When HfZr3Se4H8 (R3m) is calculated with r2SCAN meta-GGA (remark: doubtful), the average electron effective mass is 0.35 m0.